First-principles data

formula, symmetry, case, theory, remark, result, experiment
TiWO₅, "Pmn2₁, No. 31", -, DFT (PBEsol), -, isotropic shear modulus μ (Hill approximation) 53.63 GPa; Young's modulus (Voigt–Reuss–Hill average) 143.9 GPa, -
NiPS₃, "C2/m, No. 12", "two-dimensional crystal, number of layers: 1", PBE+D3(BJ), not the ground state; doubtful: the smearing may have much effect on the result, net magnetic moment μ 0.39 μ_B/atom, -
beta-SiC(110) surface, -, "film thickness: 10.8 Å, termination: H", DFT (PBE), -, calculated direct band gap 1.900 eV, "bulk SiC (3C, F-43m): smallest direct gap = 6.0 eV (298 K)"
zinc-blende SiGe(110) surface, -, "film thickness: 9.9 Å, termination: H", PBE0@PBE, -, IP 5.26 eV, -